{"formula": "ordered InAs0.2Sb0.8(11-20) surface", "sg": "R-3m", "case": "slab thickness = 4.2 Å", "xc": "PBEsol", "density of electronic states g(E) within roughly 0.2 eV on either side of the Fermi level [states/eV per atom]": 0.269}
{"formula": "GaZnAu4Sc2(10-10) surface", "sg": "R-3m", "case": "slab thickness = 6.6 Å", "xc": "r2SCAN+SOC", "density of electronic states g(E) within roughly 0.2 eV on either side of the Fermi level [states/eV per atom]": 0.502}
{"formula": "Pd6La2B(0001) surface", "sg": "P-3m1", "case": "slab thickness = 10.6 Å", "xc": "HSE06", "density of electronic states g(E) within roughly 0.2 eV on either side of the Fermi level [states/eV per atom]": 0.211}
{"formula": "MnSrGe(100) surface", "sg": "P4/nmm", "case": "slab thickness = 4.0 Å", "xc": "r2SCAN", "density of electronic states g(E) within roughly 0.2 eV on either side of the Fermi level [states/eV per atom]": 0.929, "degree of spin polarisation around EF [%]": 4.86, "maximum local spin moment [μ_B]": 3.452}
{"formula": "MnTa3(110) surface", "sg": "P4/mmm", "case": "slab thickness = 6.6 Å", "xc": "PBEsol", "density of electronic states g(E) within roughly 0.2 eV on either side of the Fermi level [states/eV per atom]": 1.288}
{"formula": "PtTe5", "case": "(100) slab, about 10 Å thick, with sulfur in place of the outermost tellurium", "xc": "mTASK", "density of electronic states g(E) within roughly 0.2 eV on either side of the Fermi level [states/eV per atom]": 0.320}
{"formula": "Cu2PdPt(110) surface", "sg": "Fm-3m", "case": "slab thickness = 4.2 Å", "xc": "HSE06", "density of electronic states g(E) within roughly 0.2 eV on either side of the Fermi level [states/eV per atom]": 0.509}
{"formula": "Y6RuSb2", "sg": "P-62m", "case": "(10-10) surface, 21.1 Å film", "xc": "r2SCAN", "density of electronic states g(E) within roughly 0.2 eV on either side of the Fermi level [states/eV per atom]": 0.902}
{"formula": "CoMo2B2(100) surface", "sg": "Immm", "case": "slab thickness = 9.4 Å", "xc": "r2SCAN", "density of electronic states g(E) within roughly 0.2 eV on either side of the Fermi level [states/eV per atom]": 0.542}
{"formula": "AlB2-type MgB2", "sg": "P6/mmm", "case": "(10-11) surface, 6.3 Å film", "xc": "HSEsol", "density of electronic states g(E) within roughly 0.2 eV on either side of the Fermi level [states/eV per atom]": 0.285}
{"formula": "Al2Mn3B2", "sg": "Cmmm", "xc": "HSE06", "density of electronic states g(E) within roughly 0.2 eV on either side of the Fermi level [states/eV per atom]": 0.211, "degree of spin polarisation around EF [%]": -19.14, "maximum local spin moment [μ_B]": 3.150}
{"formula": "WMo2AlN4", "sg": "P3m1", "case": "(11-20) surface, 7.4 Å film", "xc": "HSE06", "remark": "doubtful: a missing or small moment may come from starting with too little spin, or none", "density of electronic states g(E) within roughly 0.2 eV on either side of the Fermi level [states/eV per atom]": 0.211}
{"formula": "VMnRbBr6(11-20) surface", "sg": "P312", "case": "slab thickness = 10.0 Å", "xc": "PBEsol", "density of electronic states g(E) within roughly 0.2 eV on either side of the Fermi level [states/eV per atom]": 0.570, "degree of spin polarisation around EF [%]": 100, "maximum local spin moment [μ_B]": 4.470}
{"formula": "PtIr2(100) surface", "sg": "I4/mmm", "case": "slab thickness = 8.2 Å", "xc": "PBEsol", "density of electronic states g(E) within roughly 0.2 eV on either side of the Fermi level [states/eV per atom]": 1.325}
{"formula": "AlPt2MgCa(100) surface", "sg": "I-4m2", "case": "slab thickness = 10.2 Å", "xc": "r2SCAN+D3(BJ)", "remark": "doubtful", "density of electronic states g(E) within roughly 0.2 eV on either side of the Fermi level [states/eV per atom]": 0.383}
{"formula": "In4Cu2Au(100) surface", "sg": "C2/m", "case": "slab thickness = 3.6 Å", "xc": "mBEEF", "density of electronic states g(E) within roughly 0.2 eV on either side of the Fermi level [states/eV per atom]": 0.499}
{"formula": "NbVMn2", "case": "(110) film, about 10 Å thick, with Re for the outermost Mn", "xc": "HSE06", "density of electronic states g(E) within roughly 0.2 eV on either side of the Fermi level [states/eV per atom]": 0.459}
{"formula": "Zn2YGe2(110) surface", "sg": "Cmcm", "case": "slab thickness = 7.8 Å", "xc": "r2SCAN", "density of electronic states g(E) within roughly 0.2 eV on either side of the Fermi level [states/eV per atom]": 0.397}
{"formula": "Pd5Ni", "sg": "R32", "xc": "HSE06", "density of electronic states g(E) within roughly 0.2 eV on either side of the Fermi level [states/eV per atom]": 0.698, "degree of spin polarisation around EF [%]": -71.77, "maximum local spin moment [μ_B]": 1.244}
{"formula": "PtSbSe", "sg": "Pmn21", "xc": "BEEF-vdW", "density of electronic states g(E) within roughly 0.2 eV on either side of the Fermi level [states/eV per atom]": 0.501}
{"formula": "PtSc6Se2(10-10) surface", "sg": "P-62m", "case": "slab thickness = 12.9 Å", "xc": "MS-B86bl", "density of electronic states g(E) within roughly 0.2 eV on either side of the Fermi level [states/eV per atom]": 1.028}
{"formula": "RuWTi2(110) surface", "sg": "P4/mmm", "case": "slab thickness = 6.5 Å", "xc": "HSE06", "density of electronic states g(E) within roughly 0.2 eV on either side of the Fermi level [states/eV per atom]": 1.037}
{"formula": "Cu3Rh(100) surface", "sg": "I4/mmm", "case": "slab thickness = 7.3 Å", "xc": "PBEsol", "density of electronic states g(E) within roughly 0.2 eV on either side of the Fermi level [states/eV per atom]": 0.867}
{"formula": "TiZr2Ge2(100) surface", "sg": "P4/mbm", "case": "slab thickness = 10.4 Å", "xc": "r2SCAN+SOC", "density of electronic states g(E) within roughly 0.2 eV on either side of the Fermi level [states/eV per atom]": 1.023}
{"formula": "Sn2Cu3Ni6Sb(10-10) surface", "sg": "P-3m1", "case": "slab thickness = 10.8 Å", "xc": "r2SCAN+rVV10", "density of electronic states g(E) within roughly 0.2 eV on either side of the Fermi level [states/eV per atom]": 0.612}
{"formula": "Sn2Ni(010) surface", "sg": "Pnma", "case": "slab thickness = 8.0 Å", "xc": "r2SCAN+rVV10", "density of electronic states g(E) within roughly 0.2 eV on either side of the Fermi level [states/eV per atom]": 0.548}
{"formula": "CoTa(110) surface", "sg": "Cmcm", "case": "slab thickness = 8.5 Å", "xc": "PBEsol", "density of electronic states g(E) within roughly 0.2 eV on either side of the Fermi level [states/eV per atom]": 1.059}
{"formula": "Ge4C", "sg": "C2/m", "case": "(110) surface, 7.2 Å film", "xc": "r2SCAN", "density of electronic states g(E) within roughly 0.2 eV on either side of the Fermi level [states/eV per atom]": 0.199}
{"formula": "Al12Si", "sg": "Im-3", "case": "(001) surface, 11.4 Å film", "xc": "r2SCAN", "density of electronic states g(E) within roughly 0.2 eV on either side of the Fermi level [states/eV per atom]": 0.389}
{"formula": "PtSi2", "sg": "Pnnm", "xc": "r2SCAN+SOC", "density of electronic states g(E) within roughly 0.2 eV on either side of the Fermi level [states/eV per atom]": 0.308}
{"formula": "Al2PdFe(110) surface", "sg": "P4/mmm", "case": "slab thickness = 6.2 Å", "xc": "BEEF-vdW", "density of electronic states g(E) within roughly 0.2 eV on either side of the Fermi level [states/eV per atom]": 0.807, "degree of spin polarisation around EF [%]": -43.28, "maximum local spin moment [μ_B]": 1.808}
{"formula": "Po", "sg": "Pm-3m", "case": "(001) surface, 9.9 Å film", "xc": "PBEsol", "density of electronic states g(E) within roughly 0.2 eV on either side of the Fermi level [states/eV per atom]": 0.698}